Simulation summary

Calculations on Sc4GaGeC2(11-20) surface (P-6m2) (8.2 Å film) with BEEF-vdW (remark: doubtful: it includes the strain energy of another functional's geometry) yield a γ_surf of 1.42 J m⁻².

Calculations on FePt4(110) surface (I4/m) (4.3 Å film) with HSE06 hybrid DFT yield a magnetic moment of 1.10 μ_B/atom.